Computed values

Q: What does DFT-r2SCAN give for FeIrP (F-43m)?
A: The reflectivity at 450 nm is 62 %, the reflectivity at 550 nm is 58 %, the reflectivity at 633 nm is 60 % and the reflectivity at 650 nm is 61 %.

Q: What does DFT-r2SCAN give for orthorhombic LaPtGa₂Al (Imm2)?
A: The reflectivity at 450 nm is 48 %, the reflectivity at 550 nm is 56 %, the reflectivity at 633 nm is 60 % and the reflectivity at 650 nm is 61 %.

Task: estimate the DFT-r2SCAN result for tetragonal MnFe₂Co (I4/mmm).
Answer: reflectivity at 450 nm 62 %, reflectivity at 550 nm 58 %, reflectivity at 633 nm 58 % and reflectivity at 650 nm 58 %

Task: estimate the DFT-r2SCAN result for tetragonal Ti₄Mn₃Au (P4/mmm).
Answer: reflectivity at 450 nm 52 %, reflectivity at 550 nm 55 %, reflectivity at 633 nm 52 % and reflectivity at 650 nm 53 %

Task: estimate the DFT-r2SCAN result for tetragonal Mg₄PdSn₃ (P4/mmm).
Answer: reflectivity at 450 nm 65 %, reflectivity at 550 nm 80 %, reflectivity at 633 nm 86 % and reflectivity at 650 nm 86 %

Task: estimate the DFT-r2SCAN result for tetragonal Pd₅Zn₄In (P4/mmm).
Answer: reflectivity at 450 nm 41 %, reflectivity at 550 nm 54 %, reflectivity at 633 nm 67 % and reflectivity at 650 nm 70 %

Q: What does r2SCAN+rVV10 give for tetragonal La₄PS₃ (I4/mmm)?
A: The reflectivity at 450 nm is 21 %, the reflectivity at 550 nm is 12 %, the reflectivity at 633 nm is 14 % and the reflectivity at 650 nm is 20 %.

Q: What does DFT-r2SCAN give for monoclinic YMg₃Ni (P2₁/m)?
A: The reflectivity at 450 nm is 62 %, the reflectivity at 550 nm is 65 %, the reflectivity at 633 nm is 64 % and the reflectivity at 650 nm is 64 %.